compound; space group; method; remark; E_f [eV per atom]
cubic Ag3Zn; Pm-3m; rSCAN; -; -0.02
triclinic ordered HfSnTe1.5S2.5; P1; r2SCAN; doubtful: it includes the strain energy of another functional's geometry; -0.89